Ta6IrSb (Pm-3) by r2SCAN meta-GGA → density of states at the Fermi energy 0.74 per eV per atom
Pt6Pd6Ca (Immm, #71) by r2SCAN meta-GGA → density of states at the Fermi energy 1.08 per eV per atom
Zn3PdCa (Cmcm, #63) by r2SCAN meta-GGA → density of states at the Fermi energy 0.48 per eV per atom
Pd4Au4Sn (I4/mmm) by r2SCAN meta-GGA → density of states at the Fermi energy 0.37 per eV per atom